PBEsol run on Ta5NbO15 (tantalum niobium oxide) (#1) finished: cell volume per atom = 12.7 Å³ per atom
BLYP run on YAl2N3 (yttrium aluminum nitride) (#164), (10-10) face, 5.4 Å film (remark: doubtful: it includes the strain energy of another functional's geometry) finished: surface energy = 2.23 J/m^2
r2SCAN run on CaZnCd2O4 (calcium zinc cadmium oxide) (#111) finished: formation energy from the elements = -1.74 eV atom⁻¹
PBE run on BeGeCTe (#24), neutral Be monovacancy (V_Be), under +3% of biaxial strain in the (010) plane (on the ordered crystal's own axes), 32-atom cell, from the pure elements (remark: doubtful: it includes the strain energy of another functional's geometry) finished: formation enthalpy = 1.44 eV